Within rev-vdW-DF2//r2SCAN+rVV10, RuO4 adsorbed on a full inhibitor layer of aniline (bound by aniline → C6H6N* + ½ H2; 1.9 per nm²) on bare ruthenium(0001) (1.57 nm² cell) (remark: not checked against measurements) is found to have an E_ads of the molecule (negative = bound) of -4.12 eV. Within HSE06-D3(BJ)//r2SCAN+rVV10, (2,4-dimethylpentadienyl)(ethylcyclopentadienyl)ruthenium adsorbed on a full inhibitor layer of acetic acid (bound by AcOH + OH* → C2H3O2* + H2O; 3.4 per nm²) on a-SiO2 with a surface OH coverage of 4.1 per nm² (1.45 nm² cell) (remark: not checked against measurements; crowded by its periodic images; one patch of a glass that a learned potential made; the slab has a lower form) is found to have an E_ads of the molecule (negative = bound) of -0.80 eV.